Simulation summary

TaRhGe (space group Pnma, no. 62), neutral Rh monovacancy (VRh), under rhodium-rich conditions; r2SCAN; unrelaxed defect formation energy 2.50 eV; net moment change 0.0 Bohr magnetons
C20H22CdN8O6 (space group P-1, no. 2), (012) facet, H (out of CH) termination above H (out of CNH), C (out of C2N), H (out of CH), H, N (out of O2NH), H, C (out of CH), C, H (out of CH), H, O2H (out of O2NH), H, C (out of CH), CN (out of C2N), CN (out of CNH), CO, C, NH, C (out of CH) and CdC2H2; r²SCAN+rVV10; isotropic part of the surface stress tensor (positive for tension) 0.1 N/m